DFT results

W lattice-matched in-plane to an Nb(100) substrate | rev-vdW-DF2 (remark: the same calculation in r2SCAN+rVV10 missed its lab check on wetting) | wetting energy per atom for monolayer 1 (relative to unstrained bulk metal, negative if wetting is favorable): 0.82 eV | formation energy per atom of monolayer 2 relative to the unstrained bulk metal: 0.08 eV | formation energy per atom of monolayer 3 relative to the unstrained bulk metal: 0.19 eV | γ(1 ML/substrate) − γ(bare substrate), with μ_metal = E_bulk: 1.22 J m-2 | Eb per atom at 1 ML vs. free atoms (positive = bound): 7.91 eV | overlayer-to-subsurface energy difference per atom, E_sub − E_surf, for the first ML capped by one substrate layer: -0.83 eV
Ti lattice-matched in-plane to an Mo(100) substrate | PBEsol (remark: the same calculation in r2SCAN+rVV10 missed its lab check on wetting) | wetting energy per atom for monolayer 1 (relative to unstrained bulk metal, negative if wetting is favorable): -1.26 eV | formation energy per atom of monolayer 2 relative to the unstrained bulk metal: -0.02 eV | formation energy per atom of monolayer 3 relative to the unstrained bulk metal: 0.14 eV | γ(1 ML/substrate) − γ(bare substrate), with μ_metal = E_bulk: -2.07 J m-2 | Eb per atom at 1 ML vs. free atoms (positive = bound): 7.09 eV | overlayer-to-subsurface energy difference per atom, E_sub − E_surf, for the first ML capped by one substrate layer: 1.04 eV
pseudomorphic Au/TiC(100) with a clean substrate surface | PBEsol (remark: the same calculation in r2SCAN+rVV10 missed its lab check on wetting) | wetting energy per atom for monolayer 1 (relative to unstrained bulk metal, negative if wetting is favorable): 0.47 eV | formation energy per atom of monolayer 2 relative to the unstrained bulk metal: -0.48 eV | formation energy per atom of monolayer 3 relative to the unstrained bulk metal: 0.11 eV | γ(1 ML/substrate) − γ(bare substrate), with μ_metal = E_bulk: 0.80 J m-2 | Eb per atom at 1 ML vs. free atoms (positive = bound): 3.27 eV
Al lattice-matched in-plane to an Rh(110) substrate | r2SCAN+rVV10 (remark: this method missed its lab check on wetting; the slab's magnetism may be an artefact) | wetting energy per atom for monolayer 1 (relative to unstrained bulk metal, negative if wetting is favorable): -2.17 eV | formation energy per atom of monolayer 2 relative to the unstrained bulk metal: -0.16 eV | formation energy per atom of monolayer 3 relative to the unstrained bulk metal: -0.24 eV | γ(1 ML/substrate) − γ(bare substrate), with μ_metal = E_bulk: -3.43 J m-2 | Eb per atom at 1 ML vs. free atoms (positive = bound): 5.91 eV | overlayer-to-subsurface energy difference per atom, E_sub − E_surf, for the first ML capped by one substrate layer: 0.22 eV
V lattice-matched in-plane to an Hf(0001) substrate | PBEsol (remark: the same calculation in r2SCAN+rVV10 missed its lab check on wetting) | wetting energy per atom for monolayer 1 (relative to unstrained bulk metal, negative if wetting is favorable): 0.95 eV | formation energy per atom of monolayer 2 relative to the unstrained bulk metal: 0.30 eV | formation energy per atom of monolayer 3 relative to the unstrained bulk metal: 0.55 eV | γ(1 ML/substrate) − γ(bare substrate), with μ_metal = E_bulk: 1.76 J m-2 | overlayer-to-subsurface energy difference per atom, E_sub − E_surf, for the first ML capped by one substrate layer: -0.22 eV
pseudomorphic Ir/TiC(100) with a clean substrate surface | RPBE (remark: the same calculation in r2SCAN+rVV10 missed its lab check on wetting) | wetting energy per atom for monolayer 1 (relative to unstrained bulk metal, negative if wetting is favorable): 0.81 eV | formation energy per atom of monolayer 2 relative to the unstrained bulk metal: 0.25 eV | formation energy per atom of monolayer 3 relative to the unstrained bulk metal: 0.43 eV | γ(1 ML/substrate) − γ(bare substrate), with μ_metal = E_bulk: 1.40 J m-2 | Eb per atom at 1 ML vs. free atoms (positive = bound): 5.71 eV
pseudomorphic Mg on TiN(111), with a full layer of O in the places of the next N | r2SCAN+rVV10 (remark: this method missed its lab check on wetting; an idealized termination) | wetting energy per atom for monolayer 1 (relative to unstrained bulk metal, negative if wetting is favorable): -0.22 eV | formation energy per atom of monolayer 2 relative to the unstrained bulk metal: -0.04 eV | formation energy per atom of monolayer 3 relative to the unstrained bulk metal: 0.04 eV | γ(1 ML/substrate) − γ(bare substrate), with μ_metal = E_bulk: -0.47 J m-2 | Eb per atom at 1 ML vs. free atoms (positive = bound): 2.04 eV
Ru lattice-matched in-plane to an Ni(100) substrate | RPBE (remark: the same calculation in r2SCAN+rVV10 missed its lab check on wetting) | wetting energy per atom for monolayer 1 (relative to unstrained bulk metal, negative if wetting is favorable): 0.56 eV | formation energy per atom of monolayer 2 relative to the unstrained bulk metal: 0.53 eV | formation energy per atom of monolayer 3 relative to the unstrained bulk metal: 0.38 eV | γ(1 ML/substrate) − γ(bare substrate), with μ_metal = E_bulk: 1.42 J m-2 | Eb per atom at 1 ML vs. free atoms (positive = bound): 5.42 eV
Cu lattice-matched in-plane to an Pd(100) substrate | PBEsol (remark: the same calculation in r2SCAN+rVV10 missed its lab check on wetting) | wetting energy per atom for monolayer 1 (relative to unstrained bulk metal, negative if wetting is favorable): -0.16 eV | formation energy per atom of monolayer 2 relative to the unstrained bulk metal: 0.00 eV | formation energy per atom of monolayer 3 relative to the unstrained bulk metal: 0.02 eV | γ(1 ML/substrate) − γ(bare substrate), with μ_metal = E_bulk: -0.33 J m-2 | Eb per atom at 1 ML vs. free atoms (positive = bound): 4.23 eV | overlayer-to-subsurface energy difference per atom, E_sub − E_surf, for the first ML capped by one substrate layer: -0.08 eV
Ru lattice-matched in-plane to an Ta(110) substrate | rev-vdW-DF2 (remark: the same calculation in r2SCAN+rVV10 missed its lab check on wetting) | wetting energy per atom for monolayer 1 (relative to unstrained bulk metal, negative if wetting is favorable): -0.14 eV | formation energy per atom of monolayer 2 relative to the unstrained bulk metal: 0.83 eV | formation energy per atom of monolayer 3 relative to the unstrained bulk metal: 0.39 eV | γ(1 ML/substrate) − γ(bare substrate), with μ_metal = E_bulk: -0.28 J m-2 | Eb per atom at 1 ML vs. free atoms (positive = bound): 7.30 eV | overlayer-to-subsurface energy difference per atom, E_sub − E_surf, for the first ML capped by one substrate layer: -0.02 eV
Fe lattice-matched in-plane to an Rh(111) substrate | PBEsol (remark: the same calculation in r2SCAN+rVV10 missed its lab check on wetting) | wetting energy per atom for monolayer 1 (relative to unstrained bulk metal, negative if wetting is favorable): 0.23 eV | γ(1 ML/substrate) − γ(bare substrate), with μ_metal = E_bulk: 0.60 J m-2 | Eb per atom at 1 ML vs. free atoms (positive = bound): 5.42 eV | overlayer-to-subsurface energy difference per atom, E_sub − E_surf, for the first ML capped by one substrate layer: -0.38 eV
pseudomorphic W on bare WC(0001), ending in W | rev-vdW-DF2 (remark: the same calculation in r2SCAN+rVV10 missed its lab check on wetting) | wetting energy per atom for monolayer 1 (relative to unstrained bulk metal, negative if wetting is favorable): 0.54 eV | formation energy per atom of monolayer 2 relative to the unstrained bulk metal: 0.15 eV | formation energy per atom of monolayer 3 relative to the unstrained bulk metal: 0.33 eV | γ(1 ML/substrate) − γ(bare substrate), with μ_metal = E_bulk: 1.18 J m-2 | Eb per atom at 1 ML vs. free atoms (positive = bound): 8.19 eV
Ru lattice-matched in-plane to an Ir(111) substrate | PBEsol (remark: the same calculation in r2SCAN+rVV10 missed its lab check on wetting) | wetting energy per atom for monolayer 1 (relative to unstrained bulk metal, negative if wetting is favorable): 0.23 eV | formation energy per atom of monolayer 2 relative to the unstrained bulk metal: -0.11 eV | formation energy per atom of monolayer 3 relative to the unstrained bulk metal: -0.04 eV | γ(1 ML/substrate) − γ(bare substrate), with μ_metal = E_bulk: 0.57 J m-2 | Eb per atom at 1 ML vs. free atoms (positive = bound): 7.54 eV | overlayer-to-subsurface energy difference per atom, E_sub − E_surf, for the first ML capped by one substrate layer: -0.35 eV
pseudomorphically strained W thin film on an adsorbate-free Ti-terminated TiN(111) substrate | rev-vdW-DF2 (remark: the same calculation in r2SCAN+rVV10 missed its lab check on wetting; the slab's magnetism may be an artefact) | wetting energy per atom for monolayer 1 (relative to unstrained bulk metal, negative if wetting is favorable): 0.78 eV | formation energy per atom of monolayer 2 relative to the unstrained bulk metal: 0.12 eV | formation energy per atom of monolayer 3 relative to the unstrained bulk metal: 0.45 eV | γ(1 ML/substrate) − γ(bare substrate), with μ_metal = E_bulk: 1.61 J m-2 | Eb per atom at 1 ML vs. free atoms (positive = bound): 7.96 eV
pseudomorphic Al/TaC(100) with a clean substrate surface | RPBE (remark: the same calculation in r2SCAN+rVV10 missed its lab check on wetting) | wetting energy per atom for monolayer 1 (relative to unstrained bulk metal, negative if wetting is favorable): 0.16 eV | formation energy per atom of monolayer 2 relative to the unstrained bulk metal: 0.02 eV | formation energy per atom of monolayer 3 relative to the unstrained bulk metal: 0.22 eV | γ(1 ML/substrate) − γ(bare substrate), with μ_metal = E_bulk: 0.25 J m-2 | Eb per atom at 1 ML vs. free atoms (positive = bound): 3.00 eV
Pd lattice-matched in-plane to an Nb(110) substrate | RPBE (remark: the same calculation in r2SCAN+rVV10 missed its lab check on wetting; this method wrongly makes the bulk metal magnetic) | wetting energy per atom for monolayer 1 (relative to unstrained bulk metal, negative if wetting is favorable): -1.01 eV | formation energy per atom of monolayer 2 relative to the unstrained bulk metal: 0.25 eV | formation energy per atom of monolayer 3 relative to the unstrained bulk metal: 0.13 eV | γ(1 ML/substrate) − γ(bare substrate), with μ_metal = E_bulk: -2.07 J m-2
pseudomorphically strained Au thin film on an adsorbate-free W-terminated WC(0001) substrate | rev-vdW-DF2 (remark: the same calculation in r2SCAN+rVV10 missed its lab check on wetting) | wetting energy per atom for monolayer 1 (relative to unstrained bulk metal, negative if wetting is favorable): -0.72 eV | formation energy per atom of monolayer 2 relative to the unstrained bulk metal: -0.14 eV | formation energy per atom of monolayer 3 relative to the unstrained bulk metal: -0.08 eV | γ(1 ML/substrate) − γ(bare substrate), with μ_metal = E_bulk: -1.57 J m-2 | Eb per atom at 1 ML vs. free atoms (positive = bound): 4.09 eV
Ni lattice-matched in-plane to an Re(0001) substrate | r2SCAN+rVV10 (remark: this method missed its lab check on wetting) | wetting energy per atom for monolayer 1 (relative to unstrained bulk metal, negative if wetting is favorable): -0.06 eV | formation energy per atom of monolayer 2 relative to the unstrained bulk metal: 0.28 eV | formation energy per atom of monolayer 3 relative to the unstrained bulk metal: 0.27 eV | γ(1 ML/substrate) − γ(bare substrate), with μ_metal = E_bulk: -0.14 J m-2 | Eb per atom at 1 ML vs. free atoms (positive = bound): 4.91 eV | overlayer-to-subsurface energy difference per atom, E_sub − E_surf, for the first ML capped by one substrate layer: 0.67 eV
Co lattice-matched in-plane to an Os(0001) substrate | rev-vdW-DF2 (remark: the same calculation in r2SCAN+rVV10 missed its lab check on wetting) | wetting energy per atom for monolayer 1 (relative to unstrained bulk metal, negative if wetting is favorable): 0.00 eV | formation energy per atom of monolayer 2 relative to the unstrained bulk metal: 0.15 eV | formation energy per atom of monolayer 3 relative to the unstrained bulk metal: 0.27 eV | γ(1 ML/substrate) − γ(bare substrate), with μ_metal = E_bulk: -0.01 J m-2 | Eb per atom at 1 ML vs. free atoms (positive = bound): 5.17 eV | overlayer-to-subsurface energy difference per atom, E_sub − E_surf, for the first ML capped by one substrate layer: 0.42 eV
pseudomorphic Ni on Ta(110) | r2SCAN+rVV10 (remark: this method missed its lab check on wetting) | wetting energy per atom for monolayer 1 (relative to unstrained bulk metal, negative if wetting is favorable): -0.23 eV | formation energy per atom of monolayer 2 relative to the unstrained bulk metal: 0.63 eV | formation energy per atom of monolayer 3 relative to the unstrained bulk metal: 0.51 eV | γ(1 ML/substrate) − γ(bare substrate), with μ_metal = E_bulk: -0.48 J m-2 | Eb per atom at 1 ML vs. free atoms (positive = bound): 5.08 eV | overlayer-to-subsurface energy difference per atom, E_sub − E_surf, for the first ML capped by one substrate layer: 0.48 eV
Re lattice-matched in-plane to an Cu(110) substrate | rev-vdW-DF2 (remark: the same calculation in r2SCAN+rVV10 missed its lab check on wetting) | wetting energy per atom for monolayer 1 (relative to unstrained bulk metal, negative if wetting is favorable): 2.17 eV | formation energy per atom of monolayer 2 relative to the unstrained bulk metal: -0.24 eV | formation energy per atom of monolayer 3 relative to the unstrained bulk metal: 0.71 eV | γ(1 ML/substrate) − γ(bare substrate), with μ_metal = E_bulk: 3.78 J m-2 | Eb per atom at 1 ML vs. free atoms (positive = bound): 5.91 eV | overlayer-to-subsurface energy difference per atom, E_sub − E_surf, for the first ML capped by one substrate layer: -0.91 eV
Hf lattice-matched in-plane to an W(100) substrate | rev-vdW-DF2 (remark: the same calculation in r2SCAN+rVV10 missed its lab check on wetting) | wetting energy per atom for monolayer 1 (relative to unstrained bulk metal, negative if wetting is favorable): -1.52 eV | formation energy per atom of monolayer 2 relative to the unstrained bulk metal: 0.12 eV | formation energy per atom of monolayer 3 relative to the unstrained bulk metal: 0.10 eV | γ(1 ML/substrate) − γ(bare substrate), with μ_metal = E_bulk: -2.42 J m-2 | Eb per atom at 1 ML vs. free atoms (positive = bound): 8.00 eV | overlayer-to-subsurface energy difference per atom, E_sub − E_surf, for the first ML capped by one substrate layer: 1.87 eV
pseudomorphic Ti on bare cubic TaN(100) | PBEsol (remark: the same calculation in r2SCAN+rVV10 missed its lab check on wetting; depends on the slab's thickness, as the crystal is unstable; a soft, vacancy-free slab, unlike the real crystal; the slab's layers can slide, which moves energies by 0.2 eV) | wetting energy per atom for monolayer 1 (relative to unstrained bulk metal, negative if wetting is favorable): -0.29 eV | formation energy per atom of monolayer 2 relative to the unstrained bulk metal: -0.19 eV | γ(1 ML/substrate) − γ(bare substrate), with μ_metal = E_bulk: -0.48 J m-2 | Eb per atom at 1 ML vs. free atoms (positive = bound): 6.11 eV
Mo lattice-matched in-plane to an Rh(111) substrate | RPBE (remark: the same calculation in r2SCAN+rVV10 missed its lab check on wetting) | wetting energy per atom for monolayer 1 (relative to unstrained bulk metal, negative if wetting is favorable): 0.23 eV | formation energy per atom of monolayer 2 relative to the unstrained bulk metal: 0.31 eV | formation energy per atom of monolayer 3 relative to the unstrained bulk metal: 0.36 eV | γ(1 ML/substrate) − γ(bare substrate), with μ_metal = E_bulk: 0.57 J m-2 | Eb per atom at 1 ML vs. free atoms (positive = bound): 5.42 eV | overlayer-to-subsurface energy difference per atom, E_sub − E_surf, for the first ML capped by one substrate layer: -0.87 eV
Ir lattice-matched in-plane to an Al(100) substrate | r2SCAN+rVV10 (remark: this method missed its lab check on wetting) | wetting energy per atom for monolayer 1 (relative to unstrained bulk metal, negative if wetting is favorable): -0.10 eV | formation energy per atom of monolayer 2 relative to the unstrained bulk metal: 0.70 eV | formation energy per atom of monolayer 3 relative to the unstrained bulk metal: -0.12 eV | γ(1 ML/substrate) − γ(bare substrate), with μ_metal = E_bulk: -0.21 J m-2 | Eb per atom at 1 ML vs. free atoms (positive = bound): 7.68 eV | overlayer-to-subsurface energy difference per atom, E_sub − E_surf, for the first ML capped by one substrate layer: -1.56 eV
Os lattice-matched in-plane to an Al(100) substrate | PBEsol (remark: the same calculation in r2SCAN+rVV10 missed its lab check on wetting) | wetting energy per atom for monolayer 1 (relative to unstrained bulk metal, negative if wetting is favorable): 1.40 eV | formation energy per atom of monolayer 2 relative to the unstrained bulk metal: -0.08 eV | formation energy per atom of monolayer 3 relative to the unstrained bulk metal: 0.51 eV | γ(1 ML/substrate) − γ(bare substrate), with μ_metal = E_bulk: 2.78 J m-2 | Eb per atom at 1 ML vs. free atoms (positive = bound): 8.06 eV | overlayer-to-subsurface energy difference per atom, E_sub − E_surf, for the first ML capped by one substrate layer: -1.87 eV
pseudomorphic V on 1L-WS2 | rev-vdW-DF2 (remark: the same calculation in r2SCAN+rVV10 missed its lab check on wetting) | wetting energy per atom for monolayer 1 (relative to unstrained bulk metal, negative if wetting is favorable): 1.84 eV | formation energy per atom of monolayer 2 relative to the unstrained bulk metal: 0.25 eV | formation energy per atom of monolayer 3 relative to the unstrained bulk metal: 0.49 eV | γ(1 ML/substrate) − γ(bare substrate), with μ_metal = E_bulk: 3.38 J m-2
Cu lattice-matched in-plane to an Pt(111) substrate | rev-vdW-DF2 (remark: the same calculation in r2SCAN+rVV10 missed its lab check on wetting) | wetting energy per atom for monolayer 1 (relative to unstrained bulk metal, negative if wetting is favorable): -0.13 eV | formation energy per atom of monolayer 2 relative to the unstrained bulk metal: 0.03 eV | formation energy per atom of monolayer 3 relative to the unstrained bulk metal: 0.12 eV | γ(1 ML/substrate) − γ(bare substrate), with μ_metal = E_bulk: -0.30 J m-2 | Eb per atom at 1 ML vs. free atoms (positive = bound): 3.73 eV | overlayer-to-subsurface energy difference per atom, E_sub − E_surf, for the first ML capped by one substrate layer: -0.30 eV
pseudomorphic Ru on Pd(111) | rev-vdW-DF2 (remark: the same calculation in r2SCAN+rVV10 missed its lab check on wetting) | wetting energy per atom for monolayer 1 (relative to unstrained bulk metal, negative if wetting is favorable): 0.90 eV | formation energy per atom of monolayer 2 relative to the unstrained bulk metal: -0.25 eV | formation energy per atom of monolayer 3 relative to the unstrained bulk metal: -0.03 eV | γ(1 ML/substrate) − γ(bare substrate), with μ_metal = E_bulk: 2.17 J m-2 | Eb per atom at 1 ML vs. free atoms (positive = bound): 6.26 eV | overlayer-to-subsurface energy difference per atom, E_sub − E_surf, for the first ML capped by one substrate layer: -0.57 eV
pseudomorphically strained Cu thin film on an adsorbate-free W-terminated WC(0001) substrate | r2SCAN+rVV10 (remark: this method missed its lab check on wetting) | wetting energy per atom for monolayer 1 (relative to unstrained bulk metal, negative if wetting is favorable): -0.09 eV | formation energy per atom of monolayer 2 relative to the unstrained bulk metal: 0.08 eV | formation energy per atom of monolayer 3 relative to the unstrained bulk metal: 0.30 eV | γ(1 ML/substrate) − γ(bare substrate), with μ_metal = E_bulk: -0.20 J m-2 | Eb per atom at 1 ML vs. free atoms (positive = bound): 4.23 eV
pseudomorphically strained Ni thin film on an adsorbate-free Ti-terminated TiN(111) substrate | r2SCAN+rVV10 (remark: this method missed its lab check on wetting; the slab's magnetism may be an artefact) | wetting energy per atom for monolayer 1 (relative to unstrained bulk metal, negative if wetting is favorable): -0.07 eV | formation energy per atom of monolayer 2 relative to the unstrained bulk metal: 0.75 eV | formation energy per atom of monolayer 3 relative to the unstrained bulk metal: 0.57 eV | γ(1 ML/substrate) − γ(bare substrate), with μ_metal = E_bulk: -0.15 J m-2 | Eb per atom at 1 ML vs. free atoms (positive = bound): 4.92 eV
Ru lattice-matched in-plane to an Ag(110) substrate | rev-vdW-DF2 (remark: the same calculation in r2SCAN+rVV10 missed its lab check on wetting) | wetting energy per atom for monolayer 1 (relative to unstrained bulk metal, negative if wetting is favorable): 2.64 eV | formation energy per atom of monolayer 2 relative to the unstrained bulk metal: 0.05 eV | γ(1 ML/substrate) − γ(bare substrate), with μ_metal = E_bulk: 3.55 J m-2 | Eb per atom at 1 ML vs. free atoms (positive = bound): 4.52 eV | overlayer-to-subsurface energy difference per atom, E_sub − E_surf, for the first ML capped by one substrate layer: -0.62 eV